Calculated properties

| crystal | case | functional | remark | Rice-Wang change in the work of separation per solute atom (negative if embrittling) (solute left where the cleavage finds it) [eV] | change in the work of separation per area (solute left where the cleavage finds it) [J/m²] |
|---|---|---|---|---|---|
| Ga at the Σ9 (114)[1-10] symmetric tilt grain boundary in bcc Mo | one solute atom per 0.84 nm² | DFT-r2SCAN | only its sign was checked against measurements | -0.99 | -0.19 |